1. skippenite (Bi2Se2Te) (space group R-3m), I-on-Se substitution, site fraction 1/14: DFT-LDA (remark: doubtful: it includes the strain energy of another functional's geometry) substitution energy -0.17 eV
2. C15 TaV2 (space group Fd-3m), Zr-on-Ta substitution, site fraction 1/8: r2SCAN meta-GGA substitution energy 0.79 eV
3. In4GaAl3P8 (space group Cm), Tl substituting for Al (site 2 of 2), 1 in 6: r2SCAN+SOC (remark: doubtful: it includes the strain energy of another functional's geometry) substitution energy 1.86 eV
4. PbSnSe2 (space group P-1), Bi-on-Se substitution (next to 2 Pb and 4 Sn), site fraction 1/12: r2SCAN meta-GGA (remark: doubtful: it includes the strain energy of another functional's geometry) substitution energy 1.63 eV
5. TiCu2Ga (space group Fm-3m), Pt-on-Cu substitution, site fraction 1/16: HSE06 hybrid DFT (remark: doubtful: it includes the strain energy of another functional's geometry) substitution energy -1.77 eV
6. ordered In0.875Al0.125As0.625Sb0.375 (space group Pm), Sn-on-As substitution (site 1 of 5), site fraction 1/10: r2SCAN+rVV10 substitution energy 1.31 eV
7. TiNbCo4Al2 (space group P-4m2), Zr-on-Nb substitution, site fraction 1/4: vdW-DF-cx (remark: doubtful: it includes the strain energy of another functional's geometry) substitution energy -0.45 eV
8. AgCd2AlS4 (space group I-42m), Hg-on-Al substitution, site fraction 1/4: SevenNet-0 (machine-learned potential) substitution energy 3.27 eV
9. BaMgAg (space group Pnma), In-on-Mg substitution, site fraction 1/8: r2SCAN meta-GGA substitution energy -0.74 eV
10. MgPt7Ge2Bi2 (space group Fmmm), Al-on-Ge substitution, site fraction 1/4: DFT (PBEsol) substitution energy -0.04 eV
11. Co2WSi3 (space group P-4m2), Nb-on-W substitution, site fraction 1/4: MACE-MPA-0 (machine-learned potential) substitution energy -0.68 eV
12. Hg2Zn2SeTe3 (space group P-4m2), Cl substituting for Te (next to 2 Hg and 2 Zn), 1 in 12: HSE06 hybrid DFT (remark: doubtful: it includes the strain energy of another functional's geometry) substitution energy 0.37 eV
13. ordered Mg0.2Cd0.2Hg0.6Te (space group Cm), P-on-Te substitution (next to 3 Cd and 1 Hg), site fraction 1/15: r2SCAN meta-GGA substitution energy 1.42 eV
14. La2ZnTiO6 (space group P2_1/c), Se-on-O substitution (site 3 of 3), site fraction 1/24: MS0 (remark: doubtful: it includes the strain energy of another functional's geometry) substitution energy 5.21 eV
15. CaYAu2Ga4 (space group Amm2), Zr-on-Ca substitution, site fraction 1/4: DFT (PBEsol) substitution energy 0.62 eV
16. AuAl (space group I4/mcm), Si substituting for Al, 1 in 16: DFT (PBEsol) substitution energy 0.36 eV